First-principles data

r²SCAN run on sinoite (Si2ON2), Bi at the Si position (Bi_{Si}) finished: nearest-neighbour Bi–N distance, charge state -3 = 2.26 Å, bismuth displacement from the lattice site in the -3 charge state = 1.67 Å